First-principles data

1. Ta₂WAu₂ in I4/mmm, treated as non-magnetic: r²SCAN bulk modulus 231 GPa
2. BeCrF₆ in C2: r2SCAN+U net moment 0.25 μB per atom
3. La₃MnPO₃Te in P4/nmm: HSE06 largest atomic moment 4.09 μB, magnetisation 0.00 T, lead of parallel spins over the best other order -426 meV per magnetic atom
4. ZnBe₅N₄ in P6₃mc: HSE06 calculated band gap 3.59 eV
5. Mn₃Fe₃Si₂P in P6̄2m, transition: Curie: PBE linear response, Monte Carlo Curie temperature by linear response 1009 K
6. Ce₃Ga in Pm3̄m: PBE volume 25.4 Å³ per atom
7. Sr₂HfO₄ in Pbam: r²SCAN net moment 0.00 μB per atom
8. K₃AgCrO₅ in Cmcm: r2SCAN+U density 3.14 g/cm³
9. ZnBeF₄ in I4₁/a: HSE06 calculated least direct gap 8.21 eV
10. YSeS in P2₁/c: r²SCAN density 5.07 g/cm³, energy above competing phases 76 meV/atom, cohesive energy 5.07 eV/atom
11. LaVOS₂ in Pnma: r²SCAN density 5.07 g/cm³, energy above competing phases -3 meV/atom, cohesive energy 5.84 eV/atom
12. Sc₄Ru₇SiAs₅ in P4/nmm: r²SCAN net moment 0.00 μB per atom
13. Mg₂SiC₂ in Ibam: HSEsol calculated band gap 2.31 eV
14. Li₄Sn in R3̄m: r²SCAN density 2.71 g/cm³, cohesive energy 2.30 eV/atom, states at Fermi level 0.192 per eV per atom
15. CrAt₃ in R3̄: r2SCAN+rVV10 largest atomic moment 3.23 μB, magnetisation 0.24 T, lead of parallel spins over the best other order 8 meV per magnetic atom
16. Li₃SmTl₄ in Pmma: r²SCAN (remark: 4f moments left out) net moment 0.00 μB per atom
17. C15 TaCr₂: PBE bulk modulus 243 GPa
18. Hf3Ga9Ge2 in P4/mmm: PBE volume 17.9 Å³ per atom
19. LiAgRuF₆ in C2/c: r²SCAN (remark: the magnetic order is undecided) largest atomic moment 1.14 μB, magnetisation 0.00 T, lead of parallel spins over the best other order -1 meV per magnetic atom
20. Na₂Cd₄S₅ in R3m: r2SCANh energy of formation -0.94 eV per atom
21. TiWFe₂B₂ in P6̄2m: r²SCAN shear modulus 182.5 GPa, Young's modulus 441 GPa
22. LiSnBr₃ in R3c: r2SCAN+rVV10 calculated least direct gap 3.45 eV
23. Mn₃(NH₃)Se₃ in P2₁/m: r2SCAN+rVV10 density 3.90 g/cm³, energy above competing phases 22 meV/atom, cohesive energy 3.71 eV/atom
24. YCu3Te3 in R-3: r²SCAN energy of formation -0.61 eV per atom